- CaOs2B2 in Fddd, (111) surface: PET-MAD adsorption energy of intact N2 from a machine-learned potential, with geometries optimized by the same potential -1.66 eV
- Mg2HfRh in P4/nmm, (001) surface: PET-MAD adsorption energy of intact N2 from a machine-learned potential, with geometries optimized by the same potential -0.29 eV, E_ads(dissociated N2, adjacent fragments, MLIP//MLIP) -3.57 eV